First-principles data

[optB88-vdW//r2SCAN+rVV10] clean (0001) surface of ruthenium, reaction Ru(dmbd)(CO)3 → C9H9O3Ru* + H* (by C-H scission; Ru(dmbd)(CO)3 = tricarbonyl(2,3-dimethylbutadiene)ruthenium) at a full inhibitor layer of butylphosphonic acid (bound by BuPO3H2 → PC4H10O3* + ½ H2; 5.7 per nm²), surface cell area 1.57 nm² (remark: not checked against measurements; a structure isn't fully relaxed; a surface atom is drawn up, over an unknown barrier; from a constrained structure, not a true saddle; the reference layer relaxed to a lower form): TS energy relative to separated reactants = 7.11 eV, ΔE‡ (from the adsorbed state) = 7.79 eV, ΔETS, inhibited minus uninhibited surface, each at its best site = 9.98 eV
[r2SCAN+rVV10] clean (110) surface of tungsten, reaction [C5H4N]* + HfCp(NMe2)3 → NMe2* + [C5H4N]Hf(C5H5)(NMe2)2* (HfCp(NMe2)3 = (cyclopentadienyl)tris(dimethylamido)hafnium) at a full inhibitor layer of pyridine (bound by pyridine → C5H4N* + ½ H2; 4.7 per nm²), less one molecule per cell,, surface cell area 1.48 nm² (remark: not checked against measurements; a structure isn't fully relaxed; from a constrained structure, not a true saddle): TS energy relative to separated reactants = 1.35 eV, ΔE‡ (from the adsorbed state) = 2.49 eV
[ωB97M-V//r2SCAN+rVV10] amorphous Si3N4 with surface densities of 4.3 NH2 and 4.3 NH per nm², reaction N-H* + Ru(EtCp)2 → N-Ru(EtCp)* + EtCpH (Ru(EtCp)2 = bis(ethylcyclopentadienyl)ruthenium) at a full inhibitor layer of trichloro(propyl)silane (bound by Si(nPr)Cl3 + H* → SiC3H7Cl2* + HCl; 2.6 per nm²), less one molecule per cell,, surface cell area 1.16 nm² (remark: not checked against measurements; its edge-sharing tetrahedra may be unusually reactive; one patch of a glass that a learned potential made; the slab has a lower form): TS energy relative to separated reactants = 3.05 eV, ΔE‡ (from the adsorbed state) = 3.94 eV, ΔETS, inhibited minus uninhibited surface, each at its best site = 1.07 eV, reaction energy to the adsorbed products, relative to the separated reactants = 2.11 eV, ΔEr for non-interacting reactants going to non-interacting products = 2.34 eV
[optB88-vdW//r2SCAN+rVV10] amorphous SiO2 with 4.1 OH/nm², reaction [C2H3O2]* + AlMe2(OiPr) → Me* + [C2H3O2]AlMe(OiPr) (AlMe2(OiPr) = isopropoxodimethylaluminium) at a full inhibitor layer of acetic acid (bound by AcOH + OH* → C2H3O2* + H2O; 3.4 per nm²), less one molecule per cell,, surface cell area 1.45 nm² (remark: not checked against measurements; a higher saddle may lie on the way; an unconfirmed saddle; one patch of a glass that a learned potential made; the slab has a lower form): TS energy relative to separated reactants = 0.04 eV, ΔE‡ (from the adsorbed state) = 1.51 eV